AM05 run on CdZnF4 (Cmmm) finished: theoretical smallest direct gap = 3.236 eV
DFT (PBE) run on NdLaCo10 (Pmmm), -0.5% biaxial strain in the (100) plane finished: net magnetic moment = 1.39 μB/atom
RPBE run on La4Y2O9 (C2/m) (remark: doubtful) finished: hole mass (harmonic mean over directions) = 2.012 m_e
SevenNet-l3i5 (machine-learned potential) run on TlTaO4 (Cmc21) (remark: doubtful) finished: formation energy = -1.91 eV/atom
DFT (PBE) run on Pb3Zr2TiO9 (Amm2), P = 4 GPa (remark: doubtful) finished: mean electron effective mass = 1.77 m_e
DFT (PBEsol) run on Ga3AlAs3Sb (P3m1) finished: formation energy = -0.23 eV/atom
PET-MAD-S 1.6 (machine-learned potential) run on Sc2InN3 (I4/mmm), (001) in-plane biaxial strain of -1.5% (remark: without LO-TO splitting) finished: highest zone-center phonon frequency = 568 cm-1
DFT (PBEsol) run on SrPbTi2O6 (P4mm), P4mm order with 67% unlike pairs finished: energy relative to the I4mm order = 0.757 meV/atom
DFT (PBEsol) run on Zr3Ti4N7 (C2/m), -0.8% uniaxial strain along [001] finished: volume = 10.4 Å³/atom
PET-MAD-S 1.6 (machine-learned potential) run on InGa3N4 (P3m1) finished: formation energy = -0.48 eV/atom
PET-MAD-S 1.6 (machine-learned potential) run on LuScTa2O8 (Cm), -3% [100] uniaxial strain, lateral dimensions fixed finished: energy relative to the unstrained cell = 10.54 meV/atom, uniaxial stress, positive in tension = -8.102 GPa
DFT (PBEsol) run on ScZn3 (P63/mmc) finished: density of states within about 0.2 eV of the Fermi level = 0.475 states/eV per atom
DFT (r2SCAN) run on AuCdSn2 (P-3m1), (10-10) in-plane biaxial strain of -3% finished: density of states within about 0.2 eV of the Fermi level = 0.328 states/eV per atom
DFT (PBEsol) run on IrCo3 (Cmmm), +3% biaxial strain in the (001) plane finished: volume = 12.0 Å³/atom
DFT (PBE) run on Ti3SnO8 (C2/m), (001) in-plane biaxial strain of +2.4% finished: hole mass (harmonic mean over directions) = 2.629 m_e
DFT (r2SCAN) run on MnFeCo3Ni3 (R-3m), (0001) in-plane biaxial strain of -0.8% finished: net magnetic moment = 1.64 μB/atom
SevenNet-0 (machine-learned potential) run on HfGeO4 (P-421m) finished: shear modulus (Hill average) = 100.2 GPa, Young's modulus (Hill average) = 257.1 GPa, elastic constant C11 = 255.7 GPa, elastic constant C12 = 150.4 GPa, elastic constant C13 = 144.9 GPa, elastic constant C33 = 426.1 GPa
rigid-ion Morse (force field) run on Mg2TiGeO6 (R3) finished: volume = 10.2 Å³/atom
DFT (PBEsol) run on TaIrAl2 (I-4m2), uniaxial strain ∥ [110]: -2.4% finished: mean transverse strain = 0.649 %
DFT (r2SCAN) run on SnHfSi2O8 (Imm2) finished: hole mass (harmonic mean over directions) = 1.604 m_e
DFT (PBEsol) run on Pb3ZrTi2O9 (Pm) finished: shortest distance from Ti to its first shell of neighbours = 1.752 Å, longest distance from Ti to its first shell of neighbours = 2.243 Å
PET-OMat-S (machine-learned potential) run on cubic Ba2BiTaO6 (Fm-3m), uniaxial strain ∥ [001]: -2% finished: volume = 16.2 Å³/atom
SevenNet-0 (machine-learned potential) run on Sr2Ti2P2OF2 (I4/mmm) finished: elastic constant C44 = 39.53 GPa, Poisson's ratio (Hill average) = 0.298, longitudinal speed of sound in a polycrystal = 5.643 km/s, transverse speed of sound in a polycrystal = 3.024 km/s, elastic Debye temperature = 395.0 K
GW (G0W0@PBEsol) run on W3MoSe8 (Pmm2) finished: theoretical band gap = 1.25 eV
PBE+U run on MnNiTi2O6 (R3) finished: net magnetic moment = 0.00 μB/atom
DFT (PBEsol) run on γ-TiH (P42/mmc), P = 5 GPa finished: density of states within about 0.2 eV of the Fermi level = 0.549 states/eV per atom, mean Fermi velocity = 2.646 10⁵ m/s
SevenNet-l3i5 (machine-learned potential) run on Ca2ZrHfO6 (P4/mmm) finished: shear modulus (Hill average) = 85.40 GPa, Young's modulus (Hill average) = 218.1 GPa, elastic constant C11 = 270.6 GPa, elastic constant C12 = 146.0 GPa, elastic constant C13 = 72.62 GPa, elastic constant C33 = 342.9 GPa
DFT (PBEsol) run on Al3P2As (Imm2) finished: volume = 21.2 Å³/atom
SevenNet-0 (machine-learned potential) run on ZnSnO3 (R32), P = 15 GPa finished: volume = 11.0 Å³/atom
DFT-LDA run on Sn3CGe2 (I-4m2) finished: volume = 23.7 Å³/atom
LAK run on SnSiO4 (P2), +2.4% biaxial strain in the (100) plane finished: volume = 14.5 Å³/atom
DFT (PBE) run on MgZn3O4 (Pm) finished: volume = 12.3 Å³/atom